Relaxed structures from a DFT study of Ce on In's site in InAl7N8 (Cm)

They can include metastable forms and reference structures, such as a clean host or a free molecule. Learned potentials proposed many of the starting structures, and made any amorphous part.

A periodic cell (Al28CeIn3N32, charge -2, net moment 1 μB), relaxed in DD-RSH-CAM with forces of up to 0.12 eV/Å left:
64
Lattice="-5.0701 6.3149 5.4776 5.0701 6.3149 -5.4776 -5.1002 6.3149 -5.4806" pbc="T T T"
Al -0.079 11.013 -8.163
N -0.736 9.449 -7.388
Al -2.623 9.463 -7.285
Al -2.519 12.639 -7.277
N -0.602 12.639 -7.251
Al -2.622 15.814 -7.286
N -2.767 6.324 -5.485
Al -0.09 6.324 -5.461
In -0.015 9.5 -5.455
N 2.076 9.488 -5.491
In -5.07 12.639 -5.494
N 1.909 6.324 -5.441
N -3.096 9.509 -5.423
N -2.961 12.639 -5.447
N -3.096 15.767 -5.424
N -0.622 7.8 -4.457
Al -2.495 7.911 -4.533
Al 2.483 7.933 -4.487
N -5.723 10.934 -4.522
Al -2.51 11.073 -4.494
Al -2.51 14.204 -4.494
N -5.723 14.344 -4.522
N -0.632 11.171 -4.424
N -5.879 8.126 -4.338
N -5.881 17.15 -4.335
Al -5.114 11.022 -2.767
Al -5.115 14.255 -2.767
N -3.228 4.745 -2.739
Al -0.04 4.781 -2.712
N 1.865 4.763 -2.663
Al -5.149 7.948 -2.686
N -3.228 7.903 -2.739
Al -0.04 7.867 -2.712
N 1.866 7.884 -2.664
N -3.219 11.024 -2.721
N -3.22 14.252 -2.721
Al -0.004 11.055 -2.625
N -0.846 12.639 -2.081
N -0.742 6.324 -1.953
N -0.663 3.245 -1.865
N -0.663 9.402 -1.864
N -5.805 9.513 -1.912
Al -7.541 12.638 -1.853
N -5.625 12.638 -1.875
Al -2.541 3.184 -1.843
Al -2.63 6.324 -1.842
Al -2.54 9.464 -1.843
Al -2.665 12.639 -1.849
Al -0.001 3.08 -0.017
N -3.135 6.324 0.013
In -5.086 9.462 0.023
N -2.995 9.475 -0.014
Al -0.001 9.57 -0.017
Al -5.087 6.323 0.093
Al -2.497 4.728 0.923
Al -2.497 7.92 0.923
Al -7.566 11.051 0.944
Al -2.588 11.029 0.991
N -5.693 11.163 1.02
N -5.702 7.792 1.053
N -3.117 4.76 2.721
N -3.118 7.887 2.722
Al -5.075 7.907 2.851
Ce -5.06 6.319 5.463

A periodic cell (Al28CeIn3N32, charge -1), relaxed in DD-RSH-CAM with forces of up to 0.15 eV/Å left:
64
Lattice="-5.0701 6.3149 5.4776 5.0701 6.3149 -5.4776 -5.1002 6.3149 -5.4806" pbc="T T T"
Al -0.051 11.038 -8.166
N -0.738 9.466 -7.414
Al -2.625 9.476 -7.295
Al -2.517 12.638 -7.285
Al -2.625 15.801 -7.295
N -0.599 12.639 -7.241
N -2.845 6.324 -5.484
Al -0.079 6.324 -5.451
Al -5.115 9.447 -5.461
In -0.009 9.49 -5.475
N 2.089 9.483 -5.475
In -5.084 12.639 -5.487
N -2.977 12.639 -5.457
Al -5.115 15.83 -5.461
N 1.912 6.324 -5.448
N -3.141 9.498 -5.442
Al -0.028 12.639 -5.401
N -3.141 15.779 -5.442
N -0.645 7.802 -4.459
Al -2.519 7.912 -4.522
Al 2.494 7.919 -4.498
N -5.743 10.942 -4.49
Al -2.534 11.068 -4.513
Al -2.534 14.209 -4.513
N -5.743 14.335 -4.49
N -5.823 8.06 -4.394
N -0.656 11.164 -4.448
N -5.823 17.217 -4.394
N -3.198 4.729 -2.713
Al -0.028 4.777 -2.716
N 1.881 4.764 -2.685
Al -5.122 7.924 -2.689
N -3.198 7.918 -2.713
Al -0.028 7.871 -2.716
N 1.881 7.883 -2.685
Al -5.109 11.028 -2.746
N -3.205 11.029 -2.72
Al -0.019 11.057 -2.691
Al -5.109 14.249 -2.745
N -3.205 14.248 -2.72
N -0.731 6.324 -1.952
N -0.794 12.639 -2.042
N -5.808 9.496 -1.937
Al -7.551 12.639 -1.851
N -5.64 12.638 -1.855
Al -2.511 3.17 -1.824
N -0.605 3.21 -1.83
Al -2.617 6.324 -1.828
N -0.605 9.437 -1.83
Al -2.511 9.477 -1.824
Al -2.654 12.638 -1.848
N -3.144 6.324 0.027
In -5.079 9.472 0.003
N -2.981 9.479 0.003
Al -2.52 4.736 0.942
Al -2.519 7.911 0.942
N -5.726 7.798 1.03
Al -7.589 11.05 0.956
Al -2.576 11.044 0.98
N -5.715 11.16 1.019
N -3.152 4.759 2.747
N -3.152 7.889 2.747
Al -5.089 7.905 2.786
Ce -5.077 6.324 5.461
